First-principles data

formula  space group  system  theory  remark  result
amorphous mixed oxide of indium, gallium and zinc in the atomic proportions 2:1:2  -  Zn atom (bonded to 5 O; to 4 O without the defect; 1.92 Å from the defect) at an O vacancy (charge +2; the missing O was bonded to 2 In, 1 Ga and 1 Zn; nearest metals Zn at 1.9 Å, Ga at 2.0 Å, In at 2.4 Å, In at 2.6 Å and Ga at 3.3 Å)  r2SCAN  such values missed their lab check; a learned potential made the glass  quadrupole coupling C_Q of ⁶⁷Zn -4.0 MHz; field-gradient asymmetry η 0.69
gaseous RhF4⁺  -  singlet, cation of: rhodium tetrafluoride  r2SCAN-D4//ωB97X-D3(BJ)  a ground state's spin is unsure  electronic energy of the triplet relative to the singlet -0.02 eV
aqueous-phase oxidation of the Ge-H bond in the Ge(GeH₃)F₂-H cluster model of Ge by the HO₂⁻ anion  -  3 extra explicit H2O, [etchant] = 1 M, multistep oxidation pathway  ωB97M-V/SMD//B3LYP-D4  this method missed its lab check; no saddle was found, so a constrained structure stands in for it  Gibbs energy of the first transition state relative to the separated reactants (Ge-O forms, 25 °C) 19.3 kJ/mol
amorphous mixed oxide of indium, gallium and zinc in the atomic proportions 4:2:3  -  In atom (bonded to 5 O and 1 H; to 5 O without the defect; 1.92 Å from the defect) at an O vacancy holding one H (charge +1; as H on metal; the missing O was bonded to 3 In and 1 Zn; nearest metals In at 1.9 Å, Zn at 2.0 Å, In at 2.5 Å, In at 3.1 Å and Zn at 3.5 Å)  r2SCAN  not checked against measurements; a learned potential made the glass; without the cell's charged background, about 0.2 eV higher per unit of positive charge; with the core hole its sign may differ  initial-state In 1s binding-energy shift (relative to its element's mean in the defect-free film) 0.53 eV; initial-state In 1s binding-energy shift (relative to the same atom without the defect) 0.19 eV
the reaction cyclo[CCHCHCHCHCH]* → cyclo[CCCHCHCHCH]* + H* on Ru/Si-terminated CsCl-type RuSi(110)  -  -  rev-vdW-DF2  this method missed its lab check  activation barrier from the adsorbed reactant 0.93 eV
(Ca, Ta)-codoped w-AlN with Ca on 4.17% and Ta on 2.08% of cation sites  -  stress-free, Al₄₅Ca₂TaN₄₈ SQS supercell, one configuration  r2SCAN  -  longitudinal sound speed along c at open circuit 10.29 km/s
gas-phase dissociative electron attachment e⁻ + ReO(NMe2) → ReO⁻ + NMe2  -  -  ωB97M-V//ωB97X-D3(BJ)  not checked against measurements  thermochemical threshold energy at 0 K 2.27 eV
EtOH adsorbed on Si(111), with one Cl on each top Si atom  -  molecular adsorbate, areal density 0.87 nm⁻²  HSE06-D3//r2SCAN+rVV10  not checked against measurements  adsorption energy (negative if bound) -0.24 eV
beta-silicon nitride  -  Tiᵢ, net spin moment: 3 μB for charge +1, 2 μB for charge 0  DD-r2SCAN  one charge is never the lowest (negative U)  mass-weighted displacement ΔQ between the charge states (+1/0) 1.56 amu^½ Å; largest displacement of an atom between the charge states (+1/0) 0.18 Å
H–Xe pair (neutral atoms, isolated)  -  lowest potential curve found, separated-atom asymptote set to zero  scalar-relativistic LDA  not checked against measurements  interaction energy (2 Å apart) 0.277 eV; interaction energy (2.2 Å apart) 0.076 eV; interaction energy (2.4 Å apart) -0.016 eV; interaction energy (2.6 Å apart) -0.053 eV; interaction energy (2.8 Å apart) -0.062 eV
the reaction Mo(CH3)Cl3* + H* → MoCl3* + CH4* on Mo(110)  -  -  r2SCAN+rVV10//rev-vdW-DF2  the same calculation in rev-vdW-DF2 missed its lab check; a bond is so stretched that an adsorbate may be little more than its pieces; probably too high; only an estimate, as no saddle converged; further bonds break past the saddle  activation barrier from the separately adsorbed reactants 1.19 eV
TaC (tantalum monocarbide)  Fm3̄m, #225  Cu diffusion by exchange with a vacancy, substituting for C, as a complex with a vacant C site  optB86b-vdW on r2SCAN geometries  the same calculation in r2SCAN missed its lab check  activation energy of diffusion at a fixed vacancy concentration 2.79 eV
amorphous HfO2 with 6.7 OH per nm²  -  reaction O-H* + HfCp(NMe2)3 → O-Hf(C5H5)(NMe2)2* + HNMe2 (HfCp(NMe2)3 = (cyclopentadienyl)tris(dimethylamido)hafnium) at a full inhibitor layer of HCOOH (bound by HCOOH + OH* → CHO2* + H2O; 6.7 per nm²), less one molecule per cell,, 1.19 nm² cell  HSE06-D3(BJ)//r2SCAN+rVV10  not checked against measurements; a surface atom is drawn up, over an unknown barrier; one patch of a glass that a learned potential made; other bonds change too  reaction energy (from the separated reactants to the adsorbed products) -1.01 eV; reaction energy (from the separated reactants to the separated products) -0.57 eV
TiSi₂ (titanium disilicide)  Cmcm, #63  diffusion of interstitial F, along [001], the fastest diffusion direction, p(HF) = p(H₂) = 1 bar, assuming a dilute solution and no compound formation  RPBE + harmonic transition-state theory on rescaled r2SCAN geometries and vibrations  not checked against measurements  log10 of the permeability in atoms/(m s) (100 °C) -33.3; log10 of the permeability in atoms/(m s) (400 °C) -10.7; log10 of the permeability in atoms/(m s) (800 °C) -0.1
polar orthorhombic (Pca21) ZrO₂ with Si on 6.25% of the cation sites  -  Zr₃₀Si₂O₆₄ SQS (one configuration), (111) film strained biaxially by +1%, collective polarization reversal, anions crossing the cation planes, Pbcm-mediated  LDA  the same calculation in r2SCAN+rVV10 missed its lab check; the polar phase is strongly distorted; real films switch at far lower fields  intrinsic coercive field from the path's steepest slope (forward) 15.7 MV/cm; intrinsic coercive field from the path's steepest slope (backward) 22.9 MV/cm
P21/c ZrO₂ with 3.12% of the cations replaced by Be, charge-balanced by O vacancies at 1.56% site concentration  -  ε_xx = ε_yy = +2% referred to the polar phase's (001) plane, this phase's own lowest-energy orientation, one SQS realization, Zr₃₁BeO₆₃  r2SCAN+rVV10  not checked against measurements  mean static permittivity (at fixed strain) 19.3; static permittivity normal to the film (at fixed strain, with its long axis in the film's plane and its twofold axis in the film's plane) 21.4; mean optical permittivity 4.78; lowest principal static permittivity (at fixed strain) 16.3; middle principal static permittivity (at fixed strain) 20.2; highest principal static permittivity (at fixed strain) 21.4
H₂PO₄⁻-assisted hydrolysis of the Si–O bond in Si(OH)₃-OSiH₃ (SiO₂ cluster model) in aqueous solution  -  3 additional explicit water molecules, 1 M etchant, associative mechanism  B3LYP-D4/C-PCM  this method missed its lab check  Gibbs energy rise at 25 °C (between the two points that set ωB97M-V's barrier) 57.7 kJ/mol
gaseous RhOCl2  -  name: dichlorooxorhodium  CCSD(T)//ωB97X-D3(BJ)  not checked against measurements; a ground state's spin is unsure  adiabatic ionization energy 10.42 eV
SiHI₂* dissociation to SiHI* + I* on the NiSi(111) surface exposing both Ni and Si  -  -  rev-vdW-DF2  not checked against measurements  reaction energy (each species adsorbed separately) -0.65 eV
rhombohedral yttrium oxyfluoride  R3̄m, #166  Bᵢ  r2SCAN with HSE06 band edges  a lower state may be missing; an unsure finite-size correction; the host's gap may be too narrow  transition level above valence band (+3/+1) 4.23 eV; transition level below conduction band (+3/+1) 2.41 eV
CCCH₂O* + O* -> CCCHO* + OH* on Cu (111)  -  -  rev-vdW-DF2  not checked against measurements  reaction energy (each species adsorbed separately) -0.34 eV
polar orthorhombic (Pca21) ZrO₂ with Ge on 6.25% of the cation sites  -  (111) film, biaxial strain ε = +2%, one quasi-random cation arrangement in a Zr₃₀Ge₂O₆₄ cell  r2SCAN+rVV10  the polar phase is strongly distorted  mean Born effective charge of Ge 4.46 e; mean Born effective charge of Zr 5.36 e; mean Born effective charge of O -2.65 e
InGaZnO₄ with an amorphous structure  -  H atom (neighbours Zn at 1.80 Å (which has 3 O), In at 1.92 Å (5 O); nearest O at 2.60 and 2.62 Å) at an O vacancy holding one H (charge +1; as H on metal; the missing O was bonded to 1 In, 1 Ga and 2 Zn; nearest metals Zn at 2.1 Å, Ga at 2.1 Å, In at 2.1 Å, Zn at 2.3 Å and Zn at 3.3 Å)  r2SCAN  such values missed their lab check, which had only other elements; a learned potential made the glass  quadrupole coupling C_Q of ²H 0.049 MHz; field-gradient asymmetry η 0.29
reaction AlH3(N(CH3)3)* → AlH2(N(CH3)3)* + H* on Al-terminated γ-TiAl(110)  -  -  harmonic transition-state theory on RPBE//rev-vdW-DF2  -  log10 of the forward rate constant in s⁻¹ (200 °C) 10.4; log10 of the forward rate constant in s⁻¹ (300 °C) 10.9; log10 of the forward rate constant in s⁻¹ (400 °C) 11.3; log10 of the backward rate constant in s⁻¹ (300 °C, per site at unit coverages) 8.4; log10 of the reaction probability per collision from the gas (300 °C) 0.0